Calculated properties

When a C-for-P substitution in zinc-blende boron phosphide (charge state -1, free-carrier scattering neglected) is calculated with PBEsol (partly with r²SCAN force constants) + T-matrix and Boltzmann transport (remark: the same calculation in r2SCAN missed its lab check on dopants that give free carriers; from a small supercell, whose images affect the defect strongly), the κ_lat(300 K) at a defect concentration of 1×10¹⁷ cm⁻³ is 495 W m⁻¹ K⁻¹, the lattice thermal conductivity (LTC) with 1 × 10^18 defects/cm^3 at T = 300 K is 493 W m⁻¹ K⁻¹, the phononic thermal conductivity at 300 K with 1 × 10¹⁹ defects per cubic centimetre is 476 W m⁻¹ K⁻¹, the lattice thermal conductivity at 300 K for a defect concentration of 1 × 10²⁰ cm⁻³ is 372 W m⁻¹ K⁻¹ and the phonon thermal conductivity at 300 K and a defect density of 1 × 10²¹ cm⁻³ is 182 W m⁻¹ K⁻¹. When a P-for-B substitution in cubic boron arsenide in F-43m (q = +2, n_def = 1 × 10²⁰ cm⁻³, no scattering by free carriers) is calculated with HSE06 (partly with r²SCAN force constants) + T-matrix and Boltzmann transport (remark: the same calculation in r2SCAN missed its lab check on dopants that give free carriers; from a small supercell, whose images affect the defect strongly), the lattice thermal conductivity κ_L at 300 K in the mass-only approximation for defect scattering is 807 W m⁻¹ K⁻¹ and the κ_L (300 K, defect IFC perturbation only) is 343 W m⁻¹ K⁻¹. When a Sb-for-Ga substitution in zinc-blende gallium(III) arsenide in F-43m (neutral charge state, defect density 1×10²⁰ cm⁻³) is calculated with HSE06 (partly with r²SCAN force constants) + T-matrix and Boltzmann transport (remark: the same calculation in r2SCAN missed its lab check; rough, as its electronic state depends on the k-points; the force constants are rough), the lattice thermal conductivity κ_L at 300 K in the mass-only approximation for defect scattering is 37.7 W m⁻¹ K⁻¹ and the κ_L (300 K, defect IFC perturbation only) is 17.1 W m⁻¹ K⁻¹. We ran r²SCAN + T-matrix and Boltzmann transport on Mo on C's site in 4H-SiC in P63mc (4H polytype, hexagonal (h) C site, neutral, Mo relaxed off the site, like an interstitial beside a vacancy, 1e20 defects/cm³, averaged over directions) (remark: this method missed its lab check) and found that its lattice thermal conductivity κ_L at 300 K in the mass-only approximation for defect scattering is 173 W m⁻¹ K⁻¹ and its κ_L (300 K, defect IFC perturbation only) is 212 W m⁻¹ K⁻¹. We ran r²SCAN + T-matrix and Boltzmann transport on an As-for-Si substitution in beta-silicon nitride (defects of charge +1, no scattering by free electrons or holes, mean over crystal directions) (remark: this method missed its lab check on dopants that give free carriers; the defect's scattering is probably a little low; this method makes the pure crystal's conductivity far too high) and found that its κ_lat(300 K) at a defect concentration of 1×10¹⁷ cm⁻³ is 205 W m⁻¹ K⁻¹, its lattice thermal conductivity (LTC) with 1 × 10^18 defects/cm^3 at T = 300 K is 202 W m⁻¹ K⁻¹, its phononic thermal conductivity at 300 K with 1 × 10¹⁹ defects per cubic centimetre is 183 W m⁻¹ K⁻¹, its lattice thermal conductivity at 300 K for a defect concentration of 1 × 10²⁰ cm⁻³ is 115 W m⁻¹ K⁻¹ and its phonon thermal conductivity at 300 K and a defect density of 1 × 10²¹ cm⁻³ is 46.7 W m⁻¹ K⁻¹. When an Al-for-Si substitution in zinc-blende Ge0.5Si0.5 in F-43m (ordered host, 1×10²⁰ defects per cm³ in charge state -1, excluding free-carrier scattering) is calculated with HSE06 (partly with r²SCAN force constants) + T-matrix and Boltzmann transport (remark: the same calculation in r2SCAN missed its lab check on dopants that give free carriers; the change in the bonds probably reaches beyond the atoms calculated; the real, disordered material conducts heat much less well), the lattice thermal conductivity κ_L at 300 K in the mass-only approximation for defect scattering is 133 W m⁻¹ K⁻¹ and the κ_L (300 K, defect IFC perturbation only) is 98.7 W m⁻¹ K⁻¹. When Nb on Mg's site in MgO in Fm-3m (neutral, 3 unpaired electrons, 1e20 defects/cm³) is calculated with PBEsol (partly with r²SCAN force constants) + T-matrix and Boltzmann transport (remark: the same calculation in r2SCAN missed its lab check; leaves out scattering by the defect's spin or reorientation), the lattice thermal conductivity κ_L at 300 K in the mass-only approximation for defect scattering is 44.7 W m⁻¹ K⁻¹ and the κ_L (300 K, defect IFC perturbation only) is 46.4 W m⁻¹ K⁻¹. When an O-for-N substitution in wurtzite aluminum nitride (orientational average, O in an off-center position, net defect charge -1, free-carrier scattering omitted) is calculated with HSE06 (partly with r²SCAN force constants) + T-matrix and Boltzmann transport (remark: the same calculation in r2SCAN missed its lab check on dopants that give free carriers; the defect's scattering is probably a little low), the κ_lat(300 K) at a defect concentration of 1×10¹⁷ cm⁻³ is 338 W m⁻¹ K⁻¹, the lattice thermal conductivity (LTC) with 1 × 10^18 defects/cm^3 at T = 300 K is 324 W m⁻¹ K⁻¹, the phononic thermal conductivity at 300 K with 1 × 10¹⁹ defects per cubic centimetre is 260 W m⁻¹ K⁻¹, the lattice thermal conductivity at 300 K for a defect concentration of 1 × 10²⁰ cm⁻³ is 115 W m⁻¹ K⁻¹ and the phonon thermal conductivity at 300 K and a defect density of 1 × 10²¹ cm⁻³ is 27.7 W m⁻¹ K⁻¹. We ran r²SCAN + T-matrix and Boltzmann transport on B on Ga's site in α-Ga2O3 in R-3c (neutral, B relaxed off the site, 1e20 defects/cm³, averaged over directions) (remark: this method missed its lab check; the change in the bonds probably reaches beyond the atoms calculated) and found that its κ_L (300 K, boundary MFP 20 nm) is 5.24 W m⁻¹ K⁻¹, its κ_L (300 K, boundary MFP 100 nm) is 7.81 W m⁻¹ K⁻¹ and its κ_L (300 K, boundary MFP 1000 nm) is 11.5 W m⁻¹ K⁻¹. We ran PBEsol (partly with r²SCAN force constants) + T-matrix and Boltzmann transport on an I-for-P substitution in cubic indium(III) phosphide in F-43m (charge state +2, free-carrier scattering neglected) (remark: the same calculation in r2SCAN missed its lab check on dopants that give free carriers; the defect's scattering is probably a little low) and found that its κ_lat(300 K) at a defect concentration of 1×10¹⁷ cm⁻³ is 50.5 W m⁻¹ K⁻¹, its lattice thermal conductivity (LTC) with 1 × 10^18 defects/cm^3 at T = 300 K is 46.0 W m⁻¹ K⁻¹, its phononic thermal conductivity at 300 K with 1 × 10¹⁹ defects per cubic centimetre is 31.9 W m⁻¹ K⁻¹, its lattice thermal conductivity at 300 K for a defect concentration of 1 × 10²⁰ cm⁻³ is 16.4 W m⁻¹ K⁻¹ and its phonon thermal conductivity at 300 K and a defect density of 1 × 10²¹ cm⁻³ is 7.08 W m⁻¹ K⁻¹. We ran HSE06 (partly with r²SCAN force constants) + T-matrix and Boltzmann transport on Na on B's site in BN in F-43m (charge +1, 3 unpaired electrons, no free-carrier scattering, 1e20 defects/cm³) (remark: the same calculation in r2SCAN missed its lab check on dopants that give free carriers; leaves out scattering by the defect's spin or reorientation; from a small supercell, whose images affect the defect strongly) and found that its lattice thermal conductivity κ_L at 300 K in the mass-only approximation for defect scattering is 667 W m⁻¹ K⁻¹. We ran PBEsol (partly with r²SCAN force constants) + T-matrix and Boltzmann transport on a Be-for-Al substitution in alpha-aluminum oxide in R-3c (defect charge -1, Be in a relaxed off-site position, scattering by free carriers excluded, 1e20 defects per cm³, mean over crystal directions) (remark: the same calculation in r2SCAN missed its lab check on dopants that give free carriers) and found that its lattice thermal conductivity κ_L at 300 K in the mass-only approximation for defect scattering is 35.5 W m⁻¹ K⁻¹. When Be on Al's site in zinc-blende AlP in F-43m (charge -1, no free-carrier scattering, 1e20 defects/cm³) is calculated with r²SCAN + T-matrix and Boltzmann transport (remark: this method missed its lab check on dopants that give free carriers; the defect's scattering is probably a little low), the κ_L (300 K, boundary MFP 20 nm) is 12.7 W m⁻¹ K⁻¹, the κ_L (300 K, boundary MFP 100 nm) is 29.6 W m⁻¹ K⁻¹ and the κ_L (300 K, boundary MFP 1000 nm) is 57.3 W m⁻¹ K⁻¹. When a Zr-for-Ga substitution in indium gallium zinc oxide in R3m (ordered approximant, 1e20 defects/cc, each with charge +1, excl. free-carrier scattering, directional avg.) is calculated with HSE06 (partly with r²SCAN force constants) + T-matrix and Boltzmann transport (remark: the same calculation in r2SCAN missed its lab check on dopants that give free carriers; the real, disordered material conducts heat much less well), the lattice thermal conductivity κ_L at 300 K in the mass-only approximation for defect scattering is 25.2 W m⁻¹ K⁻¹. We ran HSE06 (partly with r²SCAN force constants) + T-matrix and Boltzmann transport on Si on Ge's site in rutile GeO2 in P42/mnm (neutral, 1e20 defects/cm³, averaged over directions) (remark: the same calculation in r2SCAN missed its lab check) and found that its lattice thermal conductivity κ_L at 300 K in the mass-only approximation for defect scattering is 49.5 W m⁻¹ K⁻¹ and its κ_L (300 K, defect IFC perturbation only) is 50.8 W m⁻¹ K⁻¹. We ran HSE06 (partly with r²SCAN force constants) + T-matrix and Boltzmann transport on Mn on Ga's site in wurtzite GaN in P63mc (charge -1, 5 unpaired electrons, no free-carrier scattering, 1e20 defects/cm³, averaged over directions) (remark: the same calculation in r2SCAN missed its lab check on dopants that give free carriers; the defect's scattering is probably a little low; leaves out scattering by the defect's spin or reorientation) and found that its κ_L (300 K, defect IFC perturbation only) is 164 W m⁻¹ K⁻¹. We ran HSE06 (partly with r²SCAN force constants) + T-matrix and Boltzmann transport on interstitial H in diamond-cubic Ge in Fd-3m (charge -1, no free-carrier scattering, 1e20 defects/cm³) (remark: the same calculation in r2SCAN missed its lab check on dopants that give free carriers; from a small supercell, whose images affect the defect strongly) and found that its lattice thermal conductivity at 300 K with defect scattering from force-constant changes only (defect mass neglected) is 47.7 W m⁻¹ K⁻¹. We ran HSE06 (partly with r²SCAN force constants) + T-matrix and Boltzmann transport on a substitutional Bi atom in cubic diamond (carbon) (charge state +1, free-carrier scattering neglected) (remark: the same calculation in r2SCAN missed its lab check on dopants that give free carriers; rough, as it's largely extrapolated to long waves; from a small supercell, whose images affect the defect strongly) and found that its phonon thermal conductivity at 300 K and a defect density of 1 × 10²¹ cm⁻³ is 85.2 W m⁻¹ K⁻¹. When a Ga-for-Al substitution in zinc-blende aluminum arsenide (neutral charge state, defect density 1×10²⁰ cm⁻³) is calculated with PBEsol (partly with r²SCAN force constants) + T-matrix and Boltzmann transport (remark: the same calculation in r2SCAN missed its lab check), the lattice thermal conductivity κ_L at 300 K in the mass-only approximation for defect scattering is 51.3 W m⁻¹ K⁻¹ and the κ_L (300 K, defect IFC perturbation only) is 69.3 W m⁻¹ K⁻¹. When a Hf-for-Sn substitution in tetragonal rutile stannic oxide (direction-averaged value for charge-neutral defects) is calculated with HSE06 (partly with r²SCAN force constants) + T-matrix and Boltzmann transport (remark: the same calculation in r2SCAN missed its lab check), the κ_lat(300 K) at a defect concentration of 1×10¹⁷ cm⁻³ is 47.7 W m⁻¹ K⁻¹, the lattice thermal conductivity (LTC) with 1 × 10^18 defects/cm^3 at T = 300 K is 47.6 W m⁻¹ K⁻¹, the phononic thermal conductivity at 300 K with 1 × 10¹⁹ defects per cubic centimetre is 46.4 W m⁻¹ K⁻¹, the lattice thermal conductivity at 300 K for a defect concentration of 1 × 10²⁰ cm⁻³ is 39.2 W m⁻¹ K⁻¹ and the phonon thermal conductivity at 300 K and a defect density of 1 × 10²¹ cm⁻³ is 23.1 W m⁻¹ K⁻¹. When a Pd-for-In substitution in bixbyite indium(III) oxide (indium site of S6 point symmetry, charge q = +1, scattering from mobile carriers omitted, [defect] = 1 × 10²⁶ m⁻³) is calculated with PBEsol (partly with r²SCAN force constants) + T-matrix and Boltzmann transport (remark: the same calculation in r2SCAN missed its lab check on dopants that give free carriers), the lattice thermal conductivity κ_L at 300 K in the mass-only approximation for defect scattering is 12.8 W m⁻¹ K⁻¹.